formula & symmetry & method & total magnetic moment per atom [Bohr magnetons per atom] \\
\hline
CsLiMg2Bi2 & P4/nmm, no. 129 & HSEsol & 0.00 \\